| compound | space group | method | result |
|---|---|---|---|
| intermetallic MgNi₂Ga₃ | Cmcm, #63 | r2SCAN | average Bader volume per Mg atom 6.8 Å^3; average Bader volume per Ni atom 15.8 Å^3; average Bader volume per Ga atom 16.9 Å^3 |
| Ca2Sn2Bi3 | C2/m | r2SCAN+rVV10 | average Bader volume per Ca atom 15.7 Å^3; average Bader volume per Sn atom 35.2 Å^3; average Bader volume per Bi atom 41.4 Å^3 |
| ScCoRuSi₂ (scandium cobalt ruthenium silicide) | I-4m2, #119 | r2SCAN | average Bader volume per Sc atom 11.2 Å^3; average Bader volume per Co atom 13.8 Å^3; average Bader volume per Ru atom 20.2 Å^3; average Bader volume per Si atom 13.9 Å^3 |
| wurtzite zinc telluride | P6₃mc, #186 | r2SCAN+rVV10 | average Bader volume per Zn atom 16.8 Å^3; average Bader volume per Te atom 39.5 Å^3 |
| CdAlCrO4 | P4122 | r2SCAN+U | average Bader volume per Cd atom 15.8 Å^3; average Bader volume per Al atom 3.3 Å^3; average Bader volume per Cr atom 8.1 Å^3; average Bader volume per O atom 12.3 Å^3 |
| C12H12N2O6 | P-1 | r2SCAN+rVV10 | average Bader volume per C atom 8.9 Å^3; average Bader volume per H atom 4.4 Å^3; average Bader volume per O atom 17.0 Å^3; average Bader volume per N atom 12.9 Å^3 |
| C₇H₄INO₄ | P2₁/c, #14 | r2SCAN+rVV10 | average Bader volume per C atom 9.3 Å^3; average Bader volume per H atom 4.5 Å^3; average Bader volume per O atom 16.6 Å^3; average Bader volume per N atom 7.0 Å^3; average Bader volume per I atom 42.5 Å^3 |
| SrPdO3 | C2221 | r2SCAN | average Bader volume per Sr atom 16.3 Å^3; average Bader volume per Pd atom 10.9 Å^3; average Bader volume per O atom 12.6 Å^3 |
| CaAg2NpCl8 | P2/m | r2SCAN+rVV10 | average Bader volume per Ag atom 19.4 Å^3; average Bader volume per Ca atom 13.3 Å^3; average Bader volume per Np atom 18.5 Å^3; average Bader volume per Cl atom 30.7 Å^3 |
| intermetallic Cu₄Au₃ | Immm, #71 | r2SCAN | average Bader volume per Cu atom 11.2 Å^3; average Bader volume per Au atom 18.0 Å^3 |
| intermetallic Sc₁₁Mg₉Pd₄ | Cmmm, #65 | r2SCAN | average Bader volume per Sc atom 15.9 Å^3; average Bader volume per Mg atom 20.1 Å^3; average Bader volume per Pd atom 37.2 Å^3 |
| Cu₆TiVSe₈ (copper titanium vanadium selenide) | P-4m2, #115 | r2SCAN | average Bader volume per Cu atom 14.8 Å^3; average Bader volume per Ti atom 9.9 Å^3; average Bader volume per V atom 10.1 Å^3; average Bader volume per Se atom 30.7 Å^3 |
| Ti5Ga2C3 | R-3m | r2SCAN | average Bader volume per Ti atom 9.3 Å^3; average Bader volume per Ga atom 22.1 Å^3; average Bader volume per C atom 12.9 Å^3 |
| SrCaCu2Ge2 | P-3m1 | r2SCAN | average Bader volume per Sr atom 19.8 Å^3; average Bader volume per Ca atom 14.2 Å^3; average Bader volume per Cu atom 20.2 Å^3; average Bader volume per Ge atom 28.6 Å^3 |
| intermetallic CoPt₉Cu₂ | P4/mmm, #123 | r2SCAN | average Bader volume per Co atom 9.6 Å^3; average Bader volume per Pt atom 16.0 Å^3; average Bader volume per Cu atom 9.9 Å^3 |
| NaAcOSe | P4/nmm, #129 | r2SCAN | average Bader volume per Na atom 9.7 Å^3; average Bader volume per Ac atom 24.2 Å^3; average Bader volume per O atom 14.7 Å^3; average Bader volume per Se atom 42.7 Å^3 |